Computed values

| Compound | Symmetry | Theory | Result |
|---|---|---|---|
| LaPdAl | P-62m, no. 189 | r²SCAN | 11 component of the elastic stiffness tensor in Voigt notation 106 GPa; 12 component of the elastic stiffness tensor in Voigt notation 54.6 GPa; 13 component of the elastic stiffness tensor in Voigt notation 70.2 GPa; 33 component of the elastic stiffness tensor in Voigt notation 156 GPa; 44 component of the elastic stiffness tensor in Voigt notation 42.8 GPa |
| TiTaFe<sub>4</sub> | P-3m1, no. 164 | r²SCAN | total magnetic moment per atom 1.29 Bohr magnetons per atom |
| RaCl<sub>2</sub>·H<sub>2</sub>O | Pnma, no. 62 | r²SCAN | O 2p electron count per atom (filled states) 5.1; centre of gravity of the occupied O 2p states with respect to the top of the valence band -3.95 eV; H 1s electron count per atom (filled states) 0.4; centre of gravity of the occupied H 1s states with respect to the top of the valence band -6.64 eV; Cl 3p electron count per atom (filled states) 5.8; centre of gravity of the occupied Cl 3p states with respect to the top of the valence band -0.71 eV |
| HfRuGa<sub>2</sub> | P2<sub>1</sub>/m, no. 11 | r²SCAN | interband ε<sub>2</sub> averaged over 800–2500 nm 31 |
| BaPd<sub>4</sub>SbAs<sub>2</sub> | P4/mmm, no. 123 | r²SCAN | volume-normalized absorption cross section of a small nanosphere in water (400–700 nm) 27 μm²/μm³; volume-normalized absorption cross section of a small nanosphere in water (700–1350 nm) 7.3 μm²/μm³ |
| Hf2Ni2Sb | P4/mbm | r²SCAN | R(450 nm) 47 %; R(550 nm) 53 %; R(633 nm) 57 %; R(650 nm) 58 % |
| Sc<sub>2</sub>NiIrGa<sub>4</sub> | Amm2, no. 38 | r²SCAN | volume-normalized absorption cross section of a small nanosphere in water (400–700 nm) 16 μm²/μm³; volume-normalized absorption cross section of a small nanosphere in water (700–1350 nm) 5.8 μm²/μm³ |
| CaLa<sub>3</sub>In<sub>4</sub> | P4/mmm, no. 123 | r²SCAN | E<sub>f</sub> -0.62 eV/atom |